HSE06 on r2SCAN geometries predicts that a hydroxyl's H at an O vacancy holding two H (charge +2) in amorphous In-Ga-O with In:Ga = 1:5 (remark: such values missed their lab check, which had only other elements; a learned potential made the glass; some sites include a lasting rearrangement of the glass) has a site-averaged ²H NMR quadrupolar coupling magnitude C_Q (9 sites) of 0.218 MHz, a smallest absolute ²H quadrupole coupling constant C_Q among 9 sites of 0.166 MHz, a ²H C_Q magnitude (max. of 9 sites) of 0.291 MHz and a SD (1σ) of abs(C_Q) for ²H over 9 sites of 0.040 MHz.
DFT-HSE06 predicts that Hf on Al's site next to Ti on Al's site in wurtzite AlN (space group P63mc) (charge -1, spin 3/2, about C1 symmetry, nucleus: Al with 4 N at 1.85 to 1.92 Å, 2.93 Å from the atom with the most spin) (remark: the ground state is unsure; the isotropic part lacks core polarization) has a smallest-magnitude principal component of A(²⁷Al) of -1.33 MHz, an aluminum-27 A-tensor principal value ranked second by magnitude of -1.66 MHz and a largest-magnitude principal component of A(²⁷Al) of 5.44 MHz.
RPBE on r2SCAN geometries gives Pt on Zr's site in amorphous Ru50Zr50 (mean over sites) (remark: not checked against measurements; a learned potential made the glass; only 1 site gave a value; sites were chosen for an easy hop of the host's atom) an impurity–vacancy binding energy with a neighboring V_Zr (positive values mean attraction) of 0.06 eV.
r2SCAN+rVV10//rev-vdW-DF2 predicts that the reaction Ru(C6H6)(tmm)* → Ru(tmm)* + C6H6* on Ru(0001) precovered with 7.5 NH per nm² (1.59 nm² cell, tmm: trimethylenemethane) (remark: the same calculation in rev-vdW-DF2 missed its lab check on clean surfaces' barriers; the layer has a lower arrangement that the search missed; the path may rise further; any barrier to entering the layer is left out; only an estimate, as no saddle converged) has a transition-state energy relative to the gas-phase reactant of -0.25 eV.
DFT (LDA) gives layered hexagonal (held flat) GaN with Mg on 8.33% of the cation sites and Si on 8.33% of the cation sites (clamped to the wurtzite phase's (0001) plane at 0% biaxial strain, one quasi-random Ga40Mg4Si4N48 cell) (remark: not checked against measurements) a relative energy with respect to the wurtzite film of 537.7 meV per formula unit.
DD-r2SCAN predicts that a Ru(Ti) center in rutile titanium(IV) oxide (space group P42/mnm, #136) (net spin 1 μB at charge -1 and 0 μB at charge -2) (remark: depends on the cell's size) has a mass-weighted displacement ΔQ between charge states -1 and -2 of 1.34 amu^½ Å and a max. atomic displacement, -1/-2 of 0.05 angstrom.
PBEsol ΔSCF on r2SCAN+rVV10 geometries gives a C atom (in C2H5; bonded to 3 H and C; one of 2 alike) of reacted GaEt3 (split into C2H5Ga (on Pt) and 2 × C2H5 (on Pt)) on clean Pt(111) surface (coverage 0.94 per nm²) (remark: its lab check passed, but had no case like this; other products may be lower) a BE(C 1s) relative to the Fermi edge with single-line experimental calibration of 283.65 eV.
optB88-vdW//rev-vdW-DF2 predicts that H2* dissociation to 2 H* on Cp/Ir(211) at 2.2 Cp/nm² (1.82 nm² cell) (remark: the same calculation in rev-vdW-DF2 missed its lab check on clean surfaces' barriers; the saddle is mainly another motion than the bond's breaking) has a reverse barrier height, Eb,rev, from products at infinite separation on the surface of 1.12 eV.
r2SCAN+rVV10 gives Hf0.5Zr0.5O2 (polar orthorhombic Pca2₁) doped with Ga on 12.5% of the cation sublattice and charge-balanced by vacancies on 3.12% of O sites (clamped to the polar phase's (001) plane at +2% biaxial strain, in its own lowest orientation, one quasi-random Hf14Zr14Ga4O62 cell) an O effective coordination number of 3.1 and an average length of bonds to O of 2.104 angstrom.
r2SCAN ΔSCF on HSE06 geometries predicts that a Si atom (bonded to 4 N at 1.68 to 1.88 Å; 2.4 Å from the defect's centre; 4.4 Å into the amorphous Si3N4 from the interface at the N face (000-1) of Al0.25Ga0.75N) at an N vacancy (charge +3; 5.3 Å into the amorphous Si3N4 from the interface at the N face (000-1) of Al0.25Ga0.75N) in a stack of Si3N4/Al0.25Ga0.75N (polar faces) (remark: atoms' shifts narrowly missed their lab check; one small model of the interface; includes a wider rearrangement of the stack; atoms move off their sites; the frozen core made Si's shifts 12% too large in test molecules) has a Si 2p chemical shift from the average binding energy in the bulk-like region of the amorphous Si3N4 in the absence of the defect of 0.86 eV.
rev-vdW-DF2 predicts that the band of the antisymmetric N-C stretch of CH3 bonded to N (mixed with the rock of CH3 bonded to N; one mode per cell) at the reacting site after the step SiMe3(NMe2) → SiMe3* + NMe2* on pristine β-Si3N4(0001) (1.5 nm² cell) (remark: the product may have lower forms) has a mean length of the bonds involved in the stretch of 1.458 angstrom.
HSE06 on r2SCAN+rVV10 geometries gives P21/c ZrO2 (clamped to the polar phase's (101) plane at +1% biaxial strain, in its own lowest orientation) (remark: not checked against measurements) a highest occupied state relative to that of the polar Pca2_1 film (anion alignment) of -0.29 eV and a conduction band edge relative to that of the polar Pca21 film, with levels aligned at the anions of -0.26 eV.
binary-encounter-Bethe (BEB) theory on G0W0 levels//ωB97X-D3(BJ) predicts that gaseous TiF3(NMe2) (name: (dimethylamido)trifluorotitanium) (remark: not checked against measurements) has an electron collisional ionisation rate coefficient in a Maxwellian plasma with kT_e = 2 eV of 1.6e-16 m³/s, an electron collisional ionisation rate coefficient in a Maxwellian plasma with kT_e = 3 eV of 1.6e-15 m³/s, an electron collisional ionisation rate coefficient in a Maxwellian plasma with kT_e = 5 eV of 1.3e-14 m³/s and an electron collisional ionisation rate coefficient in a Maxwellian plasma with kT_e = 10 eV of 7.9e-14 m³/s.
DFT-r2SCAN predicts that a Zn atom (bonded to 5 O; 3.93 Å from the defect) at an O vacancy (charge 0; the missing O was bonded to 2 In and 2 Zn; nearest metals In at 1.6 Å, In at 1.8 Å, Zn at 2.3 Å, Zn at 2.5 Å and Zn at 3.2 Å) in amorphous In-Ga-Zn oxide (In:Ga:Zn = 3:1:1) (remark: such values missed their lab check; a learned potential made the glass; includes a lasting rearrangement of the glass) has a ⁶⁷Zn C_Q of -15.9 MHz and an electric field gradient asymmetry parameter of 0.78.
r2SCAN+rVV10 gives the band of the bend of OH bonded to Si (mixed with the Si-O stretch of OH bonded to Si; the 3rd highest in wavenumber of 3 such; one mode per cell) at the reacting site after the step O-H* + SiMe2(NMe2)2 → O-SiMe(NMe2)2* + CH4 on (101) surface of α-cristobalite SiO2 with 4.9 Q³ silanols/nm² (1.6 nm² cell) (remark: not checked against measurements; the product may have lower forms) an infrared intensity I⊥ (per cell, field perpendicular to the surface plane) of 71 km/mol.
rev-vdW-DF2 predicts that the band of the Sn-H stretch of SnH3 bonded to Si (one mode per cell) at the reacting site after the step SnH4(g) → SnH3* + H* (at two bonded surface atoms (bare Si and bare Si)) on Si(110) covered with hydrogen except at the reacting site (1.3 nm² cell) (remark: the product may have lower forms) has a band position (harmonic approximation) of 1855 cm-1.
r2SCAN+rVV10 + transition-state theory with a kT/h prefactor predicts that a regular Si-O bond near the interface of HfO2/SiO2 on Si0.75Ge0.25(001) strained to Si (0.5 Å into the amorphous SiO2 from interface 1, the upper (001) face of Si0.75Ge0.25 against SiO2, total charge 0, reaction: Si-O + HCl → Si-Cl + H-O) (remark: one path at one site in one model; not checked against measurements) has a log10(k_forward [s⁻¹]), ZPE included, at 125 °C of 3.3, a log10(k_forward [s⁻¹]), ZPE included, at 400 °C of 7.5, a log10(k_reverse [s⁻¹]) at 125 °C, incl. ZPE of 5.1 and a log10(k_reverse [s⁻¹]) at 400 °C, incl. ZPE of 8.5.
DFT-HSE06 predicts that a near-interface Si vacancy in Si3N4/Si(111) (4.6 Å into the Si from interface 1, at a site bonded to 4 Si) (remark: one site in one model) has a net spin moment, q = +1 of 1 μB, a minimum silicon–silicon separation across the vacancy in the +1 charge state of 2.85 angstrom and a largest Hirshfeld atomic magnetic moment, on Si, in charge state +1 of 0.43 μB.
HISS gives Ca on Hf's site next to interstitial F in monoclinic HfO2 (space group P21/c) (net spin 1 μB at charge -2 and 0 μB at charge -3, in a metastable form at charge -2) (remark: one charge is never the lowest (negative U)) a mass-weighted displacement ΔQ between charge states -2 and -3 of 3.56 amu^½ Å and a max. atomic displacement, -2/-3 of 0.24 angstrom.
r2SCAN+rVV10 gives a surface O atom (bonded to H and 3 Cu; donating an H bond to O, donating an H bond to S; 0.1 Å below the adsorbate-free surface's top heavy atom) beside reacted MeSO3H (split into CH3O3S (on Cu) and H (on O)) on bare, unpassivated (111) Cu2O (coverage 0.81 per nm²) (remark: another termination may be more stable; the surface is metastable, as it has a lower form; includes a rearrangement of the slab; other products may be lower) an O-H bond distance of 1.01 angstrom, an O-Cu bond length (min) of 1.86 angstrom, a longest O-Cu bond distance of 1.90 angstrom, a hydrogen-bond distance from the donated H to the S acceptor of 2.58 angstrom and a hydrogen-bond distance from the donated H to the O acceptor of 1.61 angstrom.
PBEsol on HSE06 geometries predicts that an O vacancy (charge -2; 0.5 Å into the amorphous HfO2 from the interface; nearest its centre are Al at 1.7 Å, Hf at 1.8 Å and Hf at 2.3 Å) in a stack of amorphous HfO2/amorphous Al2O3 heterostructure (remark: atoms' shifts narrowly missed their lab check; one small model of the interface; includes a wider rearrangement of the stack) has a defect-induced initial-state Al 2p CLS of a single atom at 1.7 Å from the centre of the defect of -0.44 eV, a defect-induced initial-state Hf 4f CLS of a single atom at 1.8 Å from the centre of the defect of -0.76 eV, a defect-induced initial-state Hf 4f CLS of a single atom at 2.3 Å from the centre of the defect of -0.49 eV, a defect-induced initial-state O 1s CLS of a single atom at 2.4 Å from the centre of the defect of -0.07 eV, an initial-state O 1s BE shift due to the defect for the atom with the lower of 2 distinct values 2.5 Å from its center of -0.43 eV and a defect-induced initial-state O 1s binding-energy shift for one atom 2.5 Å from the defect center (higher-valued of 2 site types at that distance) of 0.07 eV.
HSE06 on r2SCAN geometries predicts that a Zn atom (bonded to 3 O at 1.89 to 1.93 Å) in amorphous In-Zn-O with In:Zn = 1:2 (defect-free, quenched sample 7) (remark: such values missed their lab check; a learned potential made the glass) has a ⁶⁷Zn C_Q of 52.1 MHz.
rev-vdW-DF2 predicts that SiH2I adsorbed on Si-terminated tetragonal MoSi2(112) precovered with 3.6 (Cp) per nm² (1.65 nm² cell) (remark: the layer rearranges into a higher form than its reference, and a lower one may exist; the search may have missed a lower arrangement of the layer) has a shortest adsorbate-surface Si-Si bond length of 2.38 angstrom, a largest Si-H bond length inside the adsorbate of 1.50 angstrom and an adsorbate Si–I bond length of 2.51 angstrom.
rev-vdW-DF2 predicts that an ordered monolayer of the thiol C11H22S (R-SH → RS* + ½ H2, R = undec-10-enyl) on bare Co(0001) surface (3.81 molecules per nm², 1 per cell) has a N_gauche in the tails of 0 per cell, a mean count of surface attachment bonds of 3 per molecule and an average S–Co bond length (molecule–surface) of 2.22 angstrom.
DD-RSH-CAM predicts that a Ba(Al) center in YAl3N4 (space group Cm, #8) (an ordered alloy, on the 2a site with 4 N neighbours at a mean 1.96 Å) (remark: the carriers may be the host's own; a charge may not be stable; this method missed its lab check) has a trap level Et − Ev (+/0) of 0.91 eV and a trap depth Ec − Et (+/0) of 3.35 eV.
DFT-r2SCAN gives Sc at the Mo/α-Al2O3 coincidence phase boundary, (110) plane of Mo against the Al-terminated (0001) plane of α-Al2O3 (one solute atom per 0.77 nm², matched at 11:4 surface cells, rotated by 7.1°, Al2O3 strained by 2.4% and -3.9%) (remark: not checked against measurements; an idealized interface, with no sites tried inside the Al2O3; the cell's two interfaces act on each other across the thin layer) a free-surface segregation energy of a solute from a substitutional site in bulk Mo to the Mo fracture surface (negative if bound) of -1.57 eV.
r2SCAN+rVV10//rev-vdW-DF2 predicts that the reaction Ni(CH2CHCH2)Cp(g) + 1/3 HCHO(g) → Ni(s) + 5/3 CpH(g) + 1/3 H2O(g) (remark: this method missed its lab check, putting depositions too far uphill) has a ΔE_elec of reaction of -0.51 eV, a ΔG_rxn (200 °C, each gas at 1 bar) of -0.94 eV, a ΔG_rxn (300 °C, each gas at 1 bar) of -1.03 eV and a ΔG_rxn (400 °C, each gas at 1 bar) of -1.12 eV.
PBEsol on HSE06 geometries predicts that N on O's site next to Sc on Hf's site in HfZrO4 (space group Pc) (polar orthorhombic phase, Hf and Zr in alternate (001) planes, charge +1, spin 1/2, on the O site with 2 Hf and 1 Zr at a mean 2.11 Å, about C1 symmetry, nucleus: Zr with 6 O at 2.04 to 2.24 Å and 1 N at 2.21 Å, 2.21 Å from the atom with the most spin) (remark: the isotropic part lacks core polarization) has a ⁹¹Zr anisotropic hyperfine coupling constant b (A∥ = a + 2b) of 0.16 MHz.
rev-vdW-DF2 predicts that the Cu(hfac)(cod)* → Cu(cyclo[CH2CH2CHCHCH2CHCHCH])(hfac)* + H* step on the aluminum-terminated θ-CuAl2(001) surface precovered with 1.6 CH3CH(CH2)CH3 per nm² (1.83 nm² cell, cod: 1,5-cyclooctadiene, hfac: hexafluoroacetylacetonate) (remark: this method missed its lab check on clean surfaces' barriers; the layer has a lower arrangement that the search missed; the clean surface's value is doubtful; it binds differently on the clean surface) has a transition-state destabilization relative to the clean surface, both energies referenced to the gas (positive = less stable) of -0.11 eV.
DFT-r2SCAN gives IrAl3 (space group P63/mmc, #194) (Na3As-type structure, in tension along [0001], other stresses relaxed) a ΔV/V0 at 15% tensile strain of 12.0 % and a ΔV/V0 at 17.5% tensile strain of 14.1 %.
ωB97M-V/SMD//B3LYP-D4 with no outer waters gives aqueous [Co(SO4)(OH)(H2O)4] (octahedral, singlet, ligand bound by 1 sulfuryl O; ligand, in any protonation state: sulfate) an energy of the highest occupied molecular orbital of -10.261 eV, a lowest unoccupied MO energy (orbital may be spatially diffuse) of -0.347 eV, a Gibbs energy of solvation in a continuum solvent of -232.1 kJ/mol and a dipole moment μ of 18.79 D.
DFT-r2SCAN gives Cr-doped zinc-blende GaN (4.17% of cations replaced) (stress-free, one quasi-random Ga46Cr2N48 cell) (remark: not checked against measurements) a lattice parameter a of 4.502 angstrom.